Task: estimate the DFT (r2SCAN) result for the 11 non-hydroxyl O atoms (those within 4 Å of the defect) at interstitial H (charge -1; as a hydroxyl; nearest metals Ga at 2.5 Å, Zn at 2.5 Å, In at 2.7 Å, Zn at 3.0 Å and In at 3.1 Å) in underdense amorphous InGaZnO4 of density 5.24 g/cm³ (remark: not checked against measurements; a learned potential made the glass; it may ionize in a larger cell; metals trap two of the electrons, and in HSE06 such forms are almost never as stable as charge +1; includes a lasting rearrangement of the glass; without the cell's charged background, about 0.2 eV higher per unit of positive charge).
Answer: mean initial-state O 1s binding-energy shift (relative to the same atoms without the defect) -0.22 eV